{"formula": "triiron silicide (Fe3Si)", "sg": "Fm-3m", "measured": "ordered moment 2.23 μB (DO3, for Fe, D site, 8 nearest Fe neighbours, neutron diffraction)", "xc": "PBE", "electronic density of states near the Fermi level (within about 0.2 eV) [states/eV per atom]": 0.774, "mean Fermi velocity ⟨vF⟩ [10⁵ m/s]": 2.532, "DOS spin polarization near EF [%]": -7.29, "maximum spin magnetic moment on a single atom [μ_B]": 2.503}